Computed values

reactant complex of the gas-phase abstraction Rh(EtCp)(cod) + CH3 → Rh(cyclo[CH2CH2CHCHCH2CHCHCH])(EtCp) + CH4, doublet; cod: 1,5-cyclooctadiene | ωB97X-D3(BJ) | C-H distance (bond that the reaction breaks): 1.10 Å | C-H Mayer bond order (bond that the reaction breaks): 0.94 | C-H distance (bond that the reaction forms): 5.31 Å | C-H Mayer bond order (bond that the reaction forms): 0.00
amorphous oxide with a metal composition of In:Ga:Zn = 1:3:6, metal with a share of the trapped electrons at an O vacancy holding one H (charge -1; with two electrons trapped on metals) | r2SCAN ΔSCF (remark: not checked against measurements; a learned potential made the glass; most sites may ionize in a larger cell; some sites include a lasting rearrangement of the glass; most sites are probably less stable than at charge +1) | scatter (1σ) of the core-level Zn 2p binding-energy shift (over 21 sites where that is Zn): 0.28 eV
a-GaZnO (Ga:Zn = 1:2), Ga atom (bonded to 4 O; 2.53 Å from the defect) at an O vacancy holding two H (charge +2; as one H on metal and a hydroxyl; the missing O was bonded to 1 Ga and 3 Zn; nearest metals Zn at 1.7 Å, Zn at 2.0 Å, Zn at 2.9 Å, Ga at 3.0 Å and Zn at 3.1 Å) | r2SCAN (remark: not checked against measurements; a learned potential made the glass; includes a lasting rearrangement of the glass; without the cell's charged background, about 0.2 eV higher per unit of positive charge; with the core hole its sign may differ) | initial-state Ga 1s binding-energy shift (relative to its element's mean in the defect-free film): -0.21 eV | initial-state Ga 1s binding-energy shift (relative to the same atom without the defect): 0.39 eV
C (carbon) in Fd-3m, cubic, substitutional zinc atom (Zn_C), q = +1, S = 3/2, approximately T_d symmetry | PBEsol on HSE06 geometries | net spin on all the C atoms: 2.67 electrons | net spin on all the Zn atoms: 0.33 electrons